Computed values

Formula, Space group, System, Method, Remark, Isotropic ⁹¹Zr hyperfine coupling a [MHz]
monoclinic ZrO2, P21/c, "La on Zr's site next to N on O's site, charge +3, spin 1/2, on the O site with 3 Zr at a mean 2.09 Å, about C1 symmetry, nucleus: Zr with 7 O at 2.04 to 2.44 Å, 3.41 Å from the atom with the most spin", DD-PBE0 on HSE06 geometries, the isotropic part is numerically unsure by about 3 MHz; the isotropic part lacks core polarization, -7.14
Hf1 O4 Zr1, Pc, "C–W defect pair (C_O–W_Hf), polar orthorhombic phase, Hf and Zr in alternate (001) planes, charge -1, spin 1/2, on the O site with 1 Hf and 2 Zr at a mean 2.11 Å, about C1 symmetry, nucleus: Zr with 6 O at 2.10 to 2.28 Å and 1 C at 2.15 Å, 3.53 Å from the atom with the most spin", DFT-HSE06, hardly checked against measurements for such a metal; the isotropic part is numerically unsure by about 3 MHz; the isotropic part lacks core polarization, 8.14